Simulation summary

Within r²SCAN+rVV10, the band of the symmetric Si-Cl stretch of Cl bonded to Si (mixed with the Si-Si stretch of SiH bonded to two Cl and Si; one mode per cell) at the reacting site after the step SiH2Cl2(g) → SiHCl2* + H* (at two neighbouring top atoms (bare Si and bare Si)) on otherwise H-terminated Si(111) (cell area 1.2 nm²) (remark: the product may have lower forms) is found to have a mean length of the stretching bonds of 2.054 Å, a Cartesian force constant between the bond's two atoms (along the bond) of 14.5 eV/Å² and a share of the named motion in the band of 56 %.
The band of the antisymmetric C-H stretch of CH2 bonded to C and Si (mixed with the antisymmetric C-H stretch of CH2 bonded to two C; one mode per cell) at the reacting site after the step O-H* + Si(nPr)Cl3 → O-Si(nPr)Cl2* + HCl on hydroxylated α-cristobalite SiO2(101) (single silanols, 4.9 OH/nm²) (cell area 1.6 nm²) was studied in r²SCAN+rVV10 (remark: the product may have lower forms), where its mean length of the stretching bonds equals 1.098 Å, its Cartesian force constant between the bond's two atoms (along the bond) equals 28.9 eV/Å² and its share of the named motion in the band equals 53 %.